First-principles data

the reaction H2* + F* → HF* + H* on Rh(111) precovered with 11.9 F per nm², 1.01 nm² cell | RPBE//rev-vdW-DF2 | barrier height from the separately adsorbed reactants: 0.13 eV
the reaction RuCl4* + Zn* → RuCl3* + ZnCl* on Ru(0001) precovered with 15.7 Zn per nm², 1.02 nm² cell | rev-vdW-DF2 (remark: this method missed its lab check on clean surfaces' barriers; the path's real top is probably higher; the barrier may be too low, as DFT didn't follow the whole path; only an estimate, as no saddle converged) | barrier height from the separately adsorbed reactants: 0.31 eV
reaction Ir(C2H4)2(Cp)* + O* → Ir(cyclo[CCHCHCHCH])(C2H4)2* + OH* on Ir(211) precovered with 7.7 O per nm², supercell area of 1.82 nm² | rev-vdW-DF2 (remark: this method missed its lab check on clean surfaces' barriers; the barrier may be too high, as the path starts above the reactants' lowest state) | barrier height from the separately adsorbed reactants: 1.15 eV
reaction Ni(CH2CHCH2)(Cp)* + H* → Ni(CH2CHCH2)* + CpH* on Al-terminated Ni2Al3(10-11) | RPBE//rev-vdW-DF2 (remark: the path may rise further; only an estimate, as no saddle converged) | barrier height from the separately adsorbed reactants: 0.74 eV
(CH₃)₂NNH₂* + O* → CH₃N(CH₂)NH₂* + OH* over Mo(110) at an O precoverage of 10.7 per nm², supercell area of 1.12 nm² | rev-vdW-DF2 (remark: this method missed its lab check on clean surfaces' barriers; the layer rearranges into a higher form than its reference, and a lower one may exist; the layer has a lower arrangement that the search missed) | barrier height from the separately adsorbed reactants: 2.06 eV
the reaction MoH2* + H* → MoH* + H2* on Mo/Si-terminated tetragonal MoSi2(110) | rev-vdW-DF2 (remark: this method missed its lab check; the saddle has no imaginary mode on a rigid slab) | barrier height from the separately adsorbed reactants: 0.63 eV
reaction ZrCp2Cl2* + AlCl3* → ZrCp2Cl* + AlCl4* on Al-terminated D023-ZrAl3(110) | optB88-vdW//rev-vdW-DF2 (remark: the same calculation in rev-vdW-DF2 missed its lab check; a lower minimum lies just before the saddle; only an estimate, as no saddle converged; further bonds break past the saddle) | barrier height from the separately adsorbed reactants: 0.46 eV
reaction SiCH₃* + H* → CH₄* + Si* on Si-terminated HfSi(210) (axes b < c < a) | rev-vdW-DF2 (remark: this method missed its lab check; a lower path, on which other bonds change too, may exist) | barrier height from the separately adsorbed reactants: 1.97 eV
reaction RuCl₂(CO)₃* + AlH₂* → RuCl(CO)₃* + AlH₂Cl* on the Al/Ru-terminated RuAl(110) surface | RPBE//rev-vdW-DF2 | barrier height from the separately adsorbed reactants: 0.75 eV